At the transition-state theory on rev-vdW-DF2//r²SCAN+rVV10 (no better than guessing on published processes) level, the initial uptake of bis(ethylbenzene)molybdenum after the inhibitor 3-hexyne (100 Pa; a full layer wherever it stays) on W(110) (bare) against a-Si3N4 terminated by NH2 at 4.3 per nm² and NH at 4.3 per nm² (precursor gas at 10 Pa) (remark: this method missed its lab check on sticking probabilities; first steps on ideal surfaces, not a film's selectivity; one patch of a glass that a learned potential made; the slab has a lower form; this approach missed its lab check on selectivity; uptake on Si3N4 is rough; uptake on W(110) is rough) shows a log10 of the W(110)/Si3N4 uptake rate ratio at 150 °C of -0.1, a log10 of the W(110)/Si3N4 uptake rate ratio at 250 °C of -0.1 and a log10 of the W(110)/Si3N4 uptake rate ratio at 350 °C of -0.1.